Calculated properties

CO adsorbed on Ir(211) already carrying 5.5 O adatoms per square nanometre, slab area 1.09 × 10⁻¹⁴ cm² per cell / optB88-vdW//rev-vdW-DF2 (remark: the same calculation in rev-vdW-DF2 missed its lab check on clean surfaces) / E$_{ads}$ (negative if bound): -1.94 eV / change in adsorbate binding energy from the clean surface (positive = weakened, negative = strengthened): 0.46 eV
Ru(acac)2(CO)2 adsorbed on Ru(10-11), acac: acetylacetonate / rev-vdW-DF2 (remark: this method missed its lab check) / E$_{ads}$ (negative if bound): -4.57 eV / formation energy w.r.t. Ru(s) + CH$_4$(g) + H$_2$O(g) + H$_2$(g): 9.84 eV
the reaction Rh(CH2CHCH2)3(g) + 3/4 (CH3)3CNH2(g) → Rh(s) + 45/16 CH3C(CH2)CH3(g) + 3/4 HCN(g) / RPBE//rev-vdW-DF2 (remark: this method missed its lab check, putting depositions too far uphill) / electronic contribution to the reaction energy: -1.25 eV / thermodynamic driving force as ΔG of reaction at 200 °C, each gas at 1 bar: -2.93 eV / thermodynamic driving force as ΔG of reaction at 300 °C, each gas at 1 bar: -3.25 eV / thermodynamic driving force as ΔG of reaction at 400 °C, each gas at 1 bar: -3.57 eV
a single Nb adatom at a B step (with a triangular microfacet) of Pd(111) / DFT (PBEsol) (remark: the same calculation in r2SCAN+rVV10 missed its lab check on barriers; the adatom is metastable, as it's lower once it enters or rearranges the surface; the program warned about an electronic state) / energy barrier for adatom hops across the upper terrace: 0.064 eV / activation energy for adatom hopping along the foot of the step: 0.399 eV / step-down diffusion barrier via the hopping mechanism, relative to the upper-edge site: 1.423 eV / step-edge (Ehrlich–Schwoebel) barrier for interlayer hopping, descent saddle minus terrace saddle: 1.360 eV / descent saddle-point energy for the exchange mechanism, relative to the upper-edge adsorption site: 0.099 eV / ΔE$_{ES}$ for the exchange mechanism, E$_{TS}$(descent) − E$_{TS}$(terrace): 0.035 eV
CZr (space group Fm$\bar{3}$m), bismuth diffusion via vacancies, substitutional on the Zr site, paired with V_Zr / DFT (r2SCAN) / QTAIM charge of Bi in the ground-state configuration: 0.58 e / magnetic moment of Bi in the lowest-energy state: 0 μ_B / ΔV$_{rel}$ (ground state): 1.3 Å3 / closest Bi-C contact in the lowest-energy structure: 2.49 Å
single W adatom on the Al_0.75Pd_0.25 top layer of Al(111) / DFT (PBEsol) (remark: not checked against measurements; a lower site may have been missed; the adatom is metastable, as it's lower once it enters or rearranges the surface; it may sink or react before it hops; the adatom is partly embedded, or the surface buckles under it; functionals disagree on its spin; the added element's arrangement is assumed) / hopping diffusion barrier E$_{hop}$ along the lowest-barrier direction: 1.747 eV / energy barrier for the exchange mechanism with a surface atom: 0.000 eV
amorphous In-Ga oxide (In:Ga = 1:1), O atom (bonded to 3 Ga; 3.84 Å from the defect) at interstitial H (charge +1; as a hydroxyl; nearest metals In at 2.4 Å, Ga at 2.4 Å, Ga at 2.5 Å, In at 2.6 Å and In at 3.8 Å) / DFT (r2SCAN) (remark: such values missed their lab check; a learned potential made the glass) / ¹⁷O C_Q: 6.86 MHz / quadrupolar asymmetry parameter η$_Q$: 0.25
hydroxylated (101) face of α-cristobalite SiO$_2$ with 4.9 OH nm⁻² present as single silanols, band of the C-C stretch of CH3 bonded to C (mixed with the symmetric N-C stretch of CH2 bonded to C and N; rock of CH3 bonded to C; the 2nd highest in wavenumber of 3 such; one mode per cell) at the reacting site after the step O-H* + SiMe3(NEt2) → O-SiMe2(NEt2)* + CH4, computational cell 1.6 nm² in area / rev-vdW-DF2 (remark: the product may have lower forms) / mean bond length ⟨r⟩ of the stretching bonds: 1.526 Å
Fe (space group Im$\bar{3}$m), interstitial boron, ferromagnetic, B$_2$H$_6$ and H$_2$ partial pressures of 1 bar each, assuming no compound formation / PBEsol on rescaled RPBE geometries (remark: the same calculation in RPBE missed its lab check on heats of solution; beyond the dilute limit, so only a formal value) / log10 of the boron solubility (atoms per host atom) at 400 °C: -1.3 / log10 of the boron solubility (atoms per host atom) at 800 °C: 1.3
Al(CH$_3$CH(CH$_3$)O)(CH$_3$)$_2$(g) + HBr(g) → Al(CH$_3$CH(CH$_3$)O)(CH$_3$)Br(g) + CH$_4$(g) / r²SCAN-D4//ωB97X-D3(BJ) (remark: the same calculation in ωB97M-V missed its lab check on activation energies) / activation enthalpy ΔH‡ at 298 K for the singlet pathway from isolated reactants: -12.3 kJ mol⁻¹
OZn, silver-sodium pair (Ag$_{\mathrm{Zn}}$–Na$_{\mathrm{Zn}}$), charge 0, spin 1, about Cs symmetry, nucleus: Zn with 4 O at 1.95 to 2.02 Å, 3.25 Å from the atom with the most spin, mean of 2 alike / DD-PBE0 on HSE06 geometries (remark: the isotropic part lacks core polarization) / ⁶⁷Zn Fermi contact parameter a: -4.55 MHz / ⁶⁷Zn dipolar hyperfine coupling T (A∥ = a$_{iso}$ + 2T): 0.48 MHz
Al/H co-substituted polar orthorhombic ZrO$_2$, Al at 3.12% of the cation sublattice and H at 1.56% of the anion sublattice, zero external stress, one special quasi-random Zr$_{31}$AlO$_{63}$H cell, domain-wall-free switching with interchange of the spacer and polar layers / DFT (PBEsol) (remark: the same calculation in r2SCAN+rVV10 missed its lab check; real films switch at far lower fields) / E$_c$,int from the path's maximum slope, forward direction: 10.1 MV/cm / intrinsic switching field from the maximum slope of the energy path, backward: 7.8 MV/cm
amorphous In-Zn oxide (In:Zn = 1:5), O atom (bonded to 4 Zn; 2.93 Å from the defect) at an O vacancy holding one H (charge +1; as H on metal; the missing O was bonded to 2 In and 2 Zn; nearest metals Zn at 1.9 Å, In at 2.2 Å, In at 2.4 Å, Zn at 2.7 Å and Zn at 3.6 Å) / DFT (r2SCAN) (remark: not checked against measurements; a learned potential made the glass; without the cell's charged background, about 0.2 eV higher per unit of positive charge; with the core hole its sign may differ) / O 1s BE shift (initial state only) vs. mean O BE of the defect-free film: 0.30 eV / initial-state contribution to the O 1s binding energy shift, referenced to the same atom with no defect present: -0.01 eV
non-crystalline Ga-Zn oxide of metal composition Ga:Zn = 2:1, O atom (bonded to 2 Ga and 1 Zn; 3.71 Å from the defect) at interstitial H (charge -1; as a hydroxyl; nearest metals Ga at 2.4 Å, Ga at 2.4 Å, Ga at 2.7 Å, Zn at 2.8 Å and Ga at 3.1 Å) / LAK on r²SCAN geometries (remark: such values missed their lab check; a learned potential made the glass; metals trap two of the electrons; includes a lasting rearrangement of the glass) / ¹⁷O C_Q: 5.09 MHz
baddeleyite-type HfO$_2$, indium-indium pair (In$_{\mathrm{Hf}}$–In$_{\mathrm{Hf}}$), q = -1, S = 1/2, approximately C1 symmetry / PBEsol on HSE06 geometries (remark: this charge is never the stable one) / net unpaired spin on all hafnium atoms combined: -0.03 electrons / net unpaired spin on all indium atoms combined: -0.01 electrons / net unpaired spin on all oxygen atoms combined: 1.03 electrons
dissociation of adsorbed Si$_3$H$_8$ into SiH$_3$SiH$_2$SiH$_2$* and H* on the Co/Si-terminated (100) surface of CoSi at a Cp precoverage of 1.9 nm⁻², slab area 1.56 × 10⁻¹⁴ cm² per cell / RPBE//rev-vdW-DF2 (remark: not checked against measurements; an adsorbate has partly split; an adsorbed state may be short-lived; it may split as it lands) / Δ$_r$E for separately adsorbed species: -0.43 eV
AlOs (space group Pm$\bar{3}$m), sodium diffusion via vacancies, substitutional on the Os site, paired with V_Os / optB86b-vdW on r²SCAN geometries (remark: not checked against measurements) / vacancy–solute binding energy, positive for attraction: 0.37 eV
the reaction NiI* → Ni* + I* on Al-terminated Ni2Al3(10-11) / optB88-vdW//rev-vdW-DF2 (remark: the same calculation in rev-vdW-DF2 missed its lab check) / transition-state energy relative to the adsorbed reactant: 0.37 eV
amorphous mixed oxide of indium, gallium and zinc in the atomic proportions 1:3:2, Ga atom (bonded to 4 O; 2.53 Å from the defect) at interstitial H (charge +1; as a hydroxyl; nearest metals Ga at 2.4 Å, Ga at 2.5 Å, Ga at 2.5 Å, Zn at 2.6 Å and In at 3.1 Å) / DFT (r2SCAN) (remark: such values missed their lab check; a learned potential made the glass; the sign means little, as η is near 1) / ⁷¹Ga quadrupolar coupling constant C_Q: -20.4 MHz / quadrupolar asymmetry parameter η$_Q$: 0.92
MoO2(acac)2 adsorbed on Mo(110) precovered with 9.1 NH per nm², 1.75 nm² cell, acac: acetylacetonate / optB88-vdW//rev-vdW-DF2 (remark: the same calculation in rev-vdW-DF2 missed its lab check on clean surfaces; the layer rearranges into a higher form than its reference, and a lower one may exist; the layer has a lower arrangement that the search missed) / E$_{ads}$ (negative if bound): -4.76 eV
NNb$_2$ (space group P$\bar{3}$1m), Hf solute, chemical potentials bounded by the elemental phases or spontaneous vacancy formation, competing compounds not considered / RPBE on r²SCAN geometries (remark: the same calculation in r2SCAN missed its lab check) / Nb-rich equilibrium activation enthalpy of diffusion via V_Nb, with its most stable site as the zero of energy: 5.64 eV / equilibrium E$_a$ for Nb-vacancy-assisted diffusion from the ground-state site, N-rich: 4.43 eV
amorphous In-Ga oxide (In:Ga = 1:2), O atom (bonded to 2 In and 1 Ga; 3.97 Å from the defect) at an O vacancy (charge +2; the missing O was bonded to 2 In and 1 Ga; nearest metals In at 2.1 Å, Ga at 2.2 Å, In at 2.5 Å, In at 2.9 Å and In at 3.1 Å) / HSE06 on r²SCAN geometries (remark: such values missed their lab check; a learned potential made the glass; includes a lasting rearrangement of the glass) / ¹⁷O C_Q: 3.91 MHz
Ge, antimony-vacancy complex (Sb$_{\mathrm{Ge}}$–v$_{\mathrm{Ge}}$), at the measured lattice, charge -1, spin 1, about C3v symmetry, nucleus: Ge with 3 Ge at 2.48 to 2.50 Å, with the most spin, mean of 3 alike / hybrid DFT (HSE06) (remark: the ground state is unsure; probably depends on the cell's size; the isotropic part lacks core polarization) / ⁷³Ge A-tensor principal component with the smallest absolute value: -80.6 MHz / ⁷³Ge hyperfine principal value A$_2$ (ordered by magnitude): -81.0 MHz / largest-magnitude principal value of the ⁷³Ge hyperfine tensor: -95.9 MHz
H-covered AlN(0001) surface, reaction SiH2Cl2(g) + H* → SiH2Cl* + HCl(g) (exchange with a surface group; the molecule's Si atom gives one of its own H atoms to the leaving group, and takes the surface's) at a surface Al atom, H atop 3 of 4 outermost atoms, 1.00 nm² lateral cell / r²SCAN+rVV10 (remark: its k-points omit Γ, so the gap may be too wide) / ε$_{HOMO}$ of the starting slab relative to the vacuum level: -8.14 eV / energy of the slab's lowest unoccupied state relative to the vacuum level before reaction: -4.11 eV
W(CH$_2$)(CH$_3$)$_5$ + H$_2$ abstraction channel of the gas-phase H + W(CH$_3$)$_6$ reaction / PBE0-D3(BJ)//ωB97X-D3(BJ) (remark: the same calculation in ωB97M-V missed its lab check on transition metals' reaction enthalpies; a species has a lower, rearranged form) / heat of reaction ΔH at 298 K: -24.1 kJ mol⁻¹
non-crystalline Ga-Zn oxide of metal composition Ga:Zn = 5:1, O atom (bonded to 3 Ga; 2.80 Å from the defect) at interstitial H (charge -1; as a hydroxyl; nearest metals Ga at 2.4 Å, Ga at 2.5 Å, Ga at 2.5 Å, Ga at 2.7 Å and Ga at 2.9 Å) / DFT (r2SCAN) (remark: not checked against measurements; a learned potential made the glass; metals trap two of the electrons; includes a lasting rearrangement of the glass; without the cell's charged background, about 0.2 eV higher per unit of positive charge; with the core hole its sign may differ) / O 1s BE shift (initial state only) vs. mean O BE of the defect-free film: -0.46 eV / initial-state contribution to the O 1s binding energy shift, referenced to the same atom with no defect present: -0.73 eV
Si, gallium-gallium pair (Ga$_{\mathrm{Si}}$–Ga$_{\mathrm{Si}}$), spin magnetic moments of 0 and 1 μB in charge states 0 and -1, respectively / hybrid DFT (HSE06) / configuration coordinate displacement ΔQ for the 0/-1 transition: 2.78 amu^½ Å / largest atom displacement on changing charge state, 0/-1: 0.23 Å
MgO, platinum replacing magnesium, charge -1, spin 1/2, about D4h symmetry, nucleus: Mg with 6 O at 1.99 to 2.12 Å, 4.23 Å from the atom with the most spin, mean of 4 alike / DD-PBE0 on HSE06 geometries (remark: the isotropic part lacks core polarization) / A$_{iso}$(²⁵Mg): -3.99 MHz / anisotropic ²⁵Mg hyperfine coupling constant b (A∥ = a + 2b): -0.35 MHz
non-crystalline In-Ga oxide of metal composition In:Ga = 3:1, 108 O atoms, undefected host, quenched structure no. 6 / r²SCAN with semicore states (remark: such values missed their lab check; a learned potential made the glass) / mean abs(C_Q) of O-17 over all sites: 3.43 MHz / ⟨abs(C_Q)⟩ of ¹⁷O over the 50 sites with 3 metal–O bonds each: 4.78 MHz / ⟨abs(C_Q)⟩ of ¹⁷O over the 57 sites with 4 metal–O bonds each: 2.24 MHz
O_i near the interfaces of ZrO$_2$ with a SiO$_2$ interlayer on Si(001), 2.4 Å into the amorphous SiO2 from interface 3, the second interface of SiO2 with ZrO2, bonded to 2 Si at charge 0, bonded to 2 Si at charge -2 / hybrid DFT (HSE06) (remark: one site in one model; the defect moves or rebonds away from this site) / integrated spin density in charge state 0: 0.00 μ_B / shortest bond distance from the O atom, to a neighbouring Si, charge state 0: 1.583 Å / IAO atomic charge of O for the defect in charge state 0: -0.92 e
Pt on Ta's site in amorphous Ni50Ta50, mean over sites / DFT (r2SCAN) (remark: this method missed its lab check; a learned potential made the glass; only 2 sites gave a value; sites were chosen for an easy hop of the host's atom) / activation energy of the vacancy hop relative to that of Ta itself (difference in barriers minus vacancy binding): 0.72 eV
NTa$_2$ (space group P$\bar{3}$1m), Ga$_{\mathrm{i}}$ diffusion / DFT (r2SCAN) / QTAIM (Bader) net atomic charge of Ga at the saddle point: -0.72 e / m_Ga at the TS: 0 μ_B / transition-state relaxation volume: 16.3 Å3 / minimum Ga-Ta distance at the transition state: 2.25 Å / minimum Ga-N distance at the transition state: 2.75 Å